Computed values

chalcopyrite AgGaSe2 in I-42d, +0.75% shear strain between [110] and [001]; HSE; average nearest-neighbor distance ⟨dNN⟩: 2.483 Å; minimum distance from Ag to its nearest neighbors: 2.661 Å; d_max from Ag to its first coordination shell: 2.667 Å
Hf8NiPd in P4/mmm, +2% uniaxial strain along [110], other dimensions held; r²SCAN; average nearest-neighbor distance ⟨dNN⟩: 2.920 Å; minimum distance from Hf to its nearest neighbors: 2.754 Å; d_max from Hf to its first coordination shell: 3.570 Å
V2WS4Te2 in P3m1, on the lattice of Ta2WS4Te2; rev-vdW-DF2; average nearest-neighbor distance ⟨dNN⟩: 2.521 Å; average distance from the V site to its 6 nearest neighbors: 2.421 Å
KTlMnSnI6 in R3, on the lattice of TlAgMnSnI6; HSE; average nearest-neighbor distance ⟨dNN⟩: 3.005 Å; average distance from the K site to its 6 nearest neighbors: 3.482 Å
TaPt2Pd in Pmmn, +1.6% biaxial strain in the (001) plane, other dimensions held; r²SCAN; average nearest-neighbor distance ⟨dNN⟩: 2.776 Å; minimum distance from Ta to its nearest neighbors: 2.773 Å; d_max from Ta to its first coordination shell: 2.854 Å
Hf2NbSnS8 in P2/m, +2% uniaxial strain along [001], other dimensions held; r²SCAN+D3(BJ); average nearest-neighbor distance ⟨dNN⟩: 2.511 Å; minimum distance from Nb to its nearest neighbors: 2.486 Å; d_max from Nb to its first coordination shell: 2.497 Å
BaPbHf2O6 in Pmm2, +6.75% shear strain between [001] and [010]; GGA-PBEsol; average nearest-neighbor distance ⟨dNN⟩: 2.165 Å; minimum distance from O to its nearest neighbors: 2.012 Å; d_max from O to its first coordination shell: 2.139 Å
Zr2ScCo3 in Immm, on the lattice of Zr2ScRh3; r²SCAN; average nearest-neighbor distance ⟨dNN⟩: 2.709 Å; average distance from the Co site to its first coordination shell: 2.924 Å
Ga2B3NAs4 in R3m, on the lattice of Ga2B3NP4; r²SCAN; average nearest-neighbor distance ⟨dNN⟩: 1.969 Å; average distance from the As site to its first coordination shell: 2.106 Å
Ag3Rh3Ir6Al4 in Cm, on the lattice of Ag3Rh3Co6Al4; GGA-PBEsol; average nearest-neighbor distance ⟨dNN⟩: 2.496 Å; average distance from the Ir site to its first coordination shell: 2.664 Å
Na6CrFeSi2C2O14 in Pm, +2.25% shear strain between [010] and [100]; HSE (remark: not the ground state); average nearest-neighbor distance ⟨dNN⟩: 1.693 Å; minimum distance from C to its nearest neighbors: 1.262 Å; d_max from C to its first coordination shell: 1.290 Å
Hf3Zr2TiCu6 in Cmm2, on the lattice of Hf3Zr2TiAg6; r²SCAN; average nearest-neighbor distance ⟨dNN⟩: 2.785 Å; average distance from the Cu site to its 14 nearest neighbors: 3.059 Å
CaB2Se4 in I4/m, on the lattice of CaB2S4; HSE; average nearest-neighbor distance ⟨dNN⟩: 2.161 Å; average distance from the Se site to its 2 nearest neighbors: 2.036 Å
TaTiMo5Pd in Immm, on the lattice of TaTiNb5Pd; r²SCAN; average nearest-neighbor distance ⟨dNN⟩: 2.824 Å; average distance from the Mo site to its 8 nearest neighbors: 2.824 Å
Ba2CuO3 in Immm, -2.4% biaxial strain in the (001) plane, other dimensions held; r²SCAN; average nearest-neighbor distance ⟨dNN⟩: 2.185 Å; minimum distance from Cu to its nearest neighbors: 1.925 Å; d_max from Cu to its first coordination shell: 2.009 Å
Cr5Ir in P4/mmm, -3% biaxial strain in the (100) plane, other dimensions held; r²SCAN (remark: doubtful); average nearest-neighbor distance ⟨dNN⟩: 2.500 Å; minimum distance from Ir to its nearest neighbors: 2.608 Å; d_max from Ir to its first coordination shell: 2.961 Å
Mn3Sn2 in Pnma, +5.4% shear strain between [100] and [010]; GGA-PBEsol; average nearest-neighbor distance ⟨dNN⟩: 2.553 Å; minimum distance from Sn to its nearest neighbors: 2.578 Å; d_max from Sn to its first coordination shell: 3.164 Å
Ni5GeSi in P4/mmm, +2% biaxial strain in the (110) plane, other dimensions held; r²SCAN; average nearest-neighbor distance ⟨dNN⟩: 2.360 Å; minimum distance from Ni to its nearest neighbors: 2.294 Å; d_max from Ni to its first coordination shell: 2.771 Å
W2Fe3As in P63/mmc, spins 120° order; GGA-PBEsol; average nearest-neighbor distance ⟨dNN⟩: 2.447 Å
BiS (bismuth monosulfide) in P-3m1, +2.4% shear strain between [1-100] and [0001]; r²SCAN+D3(BJ); average nearest-neighbor distance ⟨dNN⟩: 2.815 Å; minimum distance from Bi to its nearest neighbors: 2.727 Å; d_max from Bi to its first coordination shell: 3.001 Å
InCuFe2S4 in I-42m, +1.5% biaxial strain in the (001) plane, other dimensions held; GGA-PBEsol; average nearest-neighbor distance ⟨dNN⟩: 2.294 Å; minimum distance from Cu to its nearest neighbors: 2.287 Å; d_max from Cu to its first coordination shell: 2.287 Å
Hf5Te4 in I4/m, +3% shear strain between [001] and [100]; r²SCAN; average nearest-neighbor distance ⟨dNN⟩: 2.911 Å; minimum distance from Hf to its nearest neighbors: 2.887 Å; d_max from Hf to its first coordination shell: 3.786 Å
Ca2W2N5 in C2/m, +4.5% shear strain between [010] and [001]; r²SCAN; average nearest-neighbor distance ⟨dNN⟩: 1.971 Å; minimum distance from W to its nearest neighbors: 1.778 Å; d_max from W to its first coordination shell: 2.133 Å
SnPt2O6 in C2/m, +4.5% shear strain between [001] and [010]; HSE06+D3; average nearest-neighbor distance ⟨dNN⟩: 2.015 Å; minimum distance from O to its nearest neighbors: 2.008 Å; d_max from O to its first coordination shell: 2.099 Å